Compound  System  Theory  Remark  Result
CH₃NCH₂ adsorbate on the Si termination of TiSi(210) (axis convention b < c < a)  -  optB88-vdW//rev-vdW-DF2  the same calculation in rev-vdW-DF2 missed its lab check  surface binding energy of the adsorbate, Eb (negative if bound) -1.66 eV; formation energy referenced to gas-phase CH₄, NH₃ and H₂ 1.39 eV
C₂H₄ adsorbed on a bare CoSi₂(111) slab with a Si-Co-Si surface trilayer  undissociated, 0.91 molecules/nm²  vdW-DF2  not checked against measurements; distant slab atoms move, so it may depend on the cell's size  adsorption energy, negative when adsorption is favourable -0.45 eV
ZrCl4 adsorbed on hydroxylated hexagonal La2O3(0001), with 10.0 OH per nm²  coverage 0.83 per nm², intact  RPBE-D3//r²SCAN+rVV10  not checked against measurements; one of several forms of this termination; the surface is metastable, as it has a lower form; a bond of the surface opens  adsorption energy, negative when adsorption is favourable -3.20 eV
N₂H₄ on Ge(100)-(2×1) with each dimer atom capped by a single H  undissociated, 0.78 molecules/nm²  HSE06-D3//r²SCAN+rVV10  not checked against measurements  adsorption energy, negative when adsorption is favourable -0.33 eV
NH₂/c-TaN(100), clean surface, distorted  undissociated, 0.65 molecules/nm²  RPA@PBEsol//r²SCAN+rVV10  not checked against measurements; the thin slab distorts; the surface is metastable, as it has a lower form  adsorption energy, negative when adsorption is favourable -3.52 eV
ZrCp(NMe2)3 adsorbed on bare rutile TiO2(110)  undissociated, 0.87 molecules/nm²  RPBE-D3//r²SCAN+rVV10  not checked against measurements; depends on the slab's thickness; at best metastable, as a reacted form is lower in r2SCAN+rVV10  adsorption energy, negative when adsorption is favourable -1.46 eV
HfCl₃ adsorbate on the Si termination of HfSi(210) (axis convention b < c < a)  -  optB88-vdW//rev-vdW-DF2  the same calculation in rev-vdW-DF2 missed its lab check  surface binding energy of the adsorbate, Eb (negative if bound) -3.84 eV; formation energy referenced to solid Hf and gas-phase HCl and H₂ -6.64 eV
NH₃ on trimethylsilylated α-cristobalite SiO₂(101) (2.4 OSiMe3 and 2.4 OH per nm²)  undissociated, 0.61 molecules/nm²  ωB97M-V//r²SCAN+rVV10  not checked against measurements; one of several forms of this termination  adsorption energy, negative when adsorption is favourable -0.71 eV
EtNH2 adsorbed on hydroxylated monoclinic ZrO2(-111), with 4.5 bridging OH per nm²  undissociated, 0.75 molecules/nm²  RPBE-D3//r²SCAN+rVV10  not checked against measurements  adsorption energy, negative when adsorption is favourable -1.25 eV
adsorbed CH₃F on the Al-terminated γ-TiAl(110) surface  -  RPBE//rev-vdW-DF2  the same calculation in rev-vdW-DF2 missed its lab check  surface binding energy of the adsorbate, Eb (negative if bound) 0.04 eV; formation energy referenced to gas-phase CH₄, HF and H₂ 1.25 eV
Cl-covered (7.5 atoms/nm²), Al/Ni-terminated NiAl(110) surface with one I adatom added  slab area 0.94 × 10⁻¹⁴ cm² per cell  RPBE//rev-vdW-DF2  the same calculation in rev-vdW-DF2 missed its lab check on clean surfaces  surface binding energy of the adsorbate, Eb (negative if bound) -1.89 eV; change in adsorbate binding energy from the clean surface (positive = weakened, negative = strengthened) 0.25 eV
CdMe2 adsorbed on hydroxylated α-Al2O3(0001), with 15.3 bridging OH per nm²  undissociated, 0.73 molecules/nm²  HSE06-D3//r²SCAN+rVV10  not checked against measurements  adsorption energy, negative when adsorption is favourable -0.84 eV